Computed values

According to r2SCAN+rVV10, perovskite CaTiO3 with 2 Ga for Ti and 1 O vacancy in 8 formula units (lowest arrangement found, stress-free, space group Pm, pseudocubic axes a ≤ b ≤ c) (remark: not checked against measurements; the cell is polar, so this may be a frozen ferroelectric's response; includes local shifts around the defects) has a point-charge polarization with formal ionic charges of 3.3 μC cm⁻².
At the r2SCAN meta-GGA level, Si on Zr's site next to a vacancy of O in monoclinic ZrO2 in P21/c (charge +2, on the O site with 4 Zr at 2.15 to 2.27 Å and the O site with 3 Zr at 2.05 to 2.16 Å) shows a Bader charge of one Zr atom 2.9 Å from the defect center of 2.65 e, a Bader charge of one O atom 3.0 Å from the defect center of -1.32 e, an O Bader charge (mean of 2 atoms, 3.1 Å from defect centre) of -1.37 e, a Bader charge of one Zr atom 3.2 Å from the defect center of 2.65 e, a Bader charge of one Zr atom 3.4 Å from the defect center of 2.63 e and an O Bader charge (mean of 3 atoms, 3.5 Å from defect centre) of -1.31 e.
At the r2SCAN+rVV10 level, the reaction InMe3 → InMe2* + Me* (dissociative adsorption) on bare Si(100), with buckled dimers (p(2×2)) (simulation cell of area 1.18 nm²) shows a zero-point correction to the reaction energy (from the separated reactants to the product) of 0.08 eV.
At the ωB97M-V//ωB97X-D3(BJ) level, the gas-phase dissociation SiEt2Cl⁺ → SiEtCl⁺ + C2H5 (remark: not checked against measurements) shows an energy of dissociation at 0 K of 4.09 eV.
According to rev-vdW-DF2, scission of chemisorbed RuCl₂(CO) into adsorbed RuCl₂ and adsorbed CO on CsCl-type RuSi(110) with Ru/Si termination (remark: this method puts whole depositions too far uphill) has a surface reaction energy ΔE, each adsorbate in its own cell of -0.17 eV.
At the ωB97M-V/SMD//B3LYP-D4 level, TS1 (Hf(OH)₃-OHf(OH)₃ + HF, Hf–O cleavage, HfO₂ cluster model, aq.) (3 further explicit waters, etchant at 1 mol/L, a path on which the metal first binds the new group; at this point: Hf-F forms) shows a bond order (Wiberg) of the Hf–O linkage to the departing fragment of 0.52, an IAO net charge q(Hf) of the central atom of 1.79 e, a net atomic charge of the leaving O from IAO population analysis of -0.81 e and a Wiberg index of the developing Hf···F bond of 0.09.
At the r2SCAN+rVV10 level, an O atom (in ClMoO2; bonded to Mo; one of 2 alike) of the adsorbed product of the step Ge-H* + MoO2Cl2 → Ge-MoO2Cl* + HCl on Ge(100)-(2×1):H with H–Ge–Ge–H dimers (θ = 0.78 nm⁻²) (remark: the product may have lower forms) shows a bond length d(O-Mo) of 1.69 Å and a vertical distance above the highest heavy atom of the adsorbate-free surface of 1.7 Å.
According to HSE06-D3(BJ)//r2SCAN+rVV10, the reaction La* + 3 F* + iPrOH(g) → La vacancy + LaF2(OiPr)(g) + HF(g) at a top La atom (originally bonded to 9 F) on LaF₃(0001) facet (cell area 1.33 nm²) (remark: r2SCAN+rVV10 missed its lab check on which materials etch) has an energy change of the overall reaction per etched atom of 6.45 eV.
At the r2SCAN meta-GGA level, an O atom (bonded to 2 In and 1 Ga; 2.82 Å from the defect) at an O vacancy holding two H (charge +2; as one H on metal and a hydroxyl; the missing O was bonded to 3 In and 1 Zn; nearest metals In at 1.8 Å, Zn at 2.0 Å, In at 2.4 Å, In at 2.6 Å and Ga at 3.5 Å) in amorphous InGaZnO₄ (remark: such values missed their lab check; a learned potential made the glass; includes a lasting rearrangement of the glass) shows a ¹⁷O NMR quadrupolar coupling parameter C_Q of 3.96 MHz and an EFG asymmetry parameter η of 0.68.
At the harmonic transition-state theory on rev-vdW-DF2 level, the reaction Al(CH3)(Cp)* → Al(Cp)* + CH3* on Al/Ni-terminated NiAl(110) (remark: this method missed its lab check on barriers) shows a log10(kf/s⁻¹) at 200 °C of 8.5, a log10(kf/s⁻¹) at 300 °C of 9.1, a log10(kf/s⁻¹) at 400 °C of 9.5 and a log10 of the backward rate constant in site⁻¹ s⁻¹ at 300 °C and unit coverages of 9.3.
According to ωB97M-V/SMD//B3LYP-D4, the second transition state in the aqueous cleavage of the Si-O bond of SiF3-OB(OH)3⁻ (a cluster model of borosilicate glass) by HF2⁻ (3 further explicit waters, etchant at 1 mol/L, associative path; at this point: Si-O forms and H transfer) (remark: continuum solvation is poor at so high a charge) has a bond order (Wiberg) of the Si–O linkage to the departing fragment of 0.64, an IAO net charge q(Si) of the central atom of 2.02 e, a net atomic charge of the leaving O from IAO population analysis of -0.84 e and a Wiberg index of the developing Si···O bond of 0.08.
According to r2SCAN meta-GGA, the surface vacancy on fcc Ir(311) (in a larger supercell of 165 lattice sites, no surface reconstruction) (remark: not checked against measurements) has an E_f (relative to bulk) of 0.61 eV.
According to RPBE//rev-vdW-DF2, the reaction COOH* → CO2* + H* on Si-terminated NbSi2(10-12) has an Ea from the adsorbed reactant of 0.81 eV.
At the LAK on r2SCAN geometries level, a Ga atom (bonded to 4 O at 1.83 to 1.91 Å) (the lower in coupling of 2 such) in amorphous Ga-Zn oxide (Ga:Zn = 2:1) (defect-free, quenched sample 2) (remark: such values missed their lab check; a learned potential made the glass) shows a quadrupole interaction constant C_Q of the ⁷¹Ga nucleus of -21.2 MHz.
At the DFT (PBEsol) level, (Sc + Cl)-doped rutile TiO₂ (8-f.u. cell, 1 Ti replaced with Sc, 1 O replaced with Cl) (lowest-energy configuration found, relaxed to zero stress, space group Cm) (remark: not checked against measurements) shows a calculated energy band gap of 2.03 eV.
At the B3LYP-D4/C-PCM level, Si(NH₂)₃-NH₂ in an aqueous medium (before reaction begins at the bond denoted by the dash) shows a silicon–nitrogen separation along the bond to the leaving group of 1.724 Å.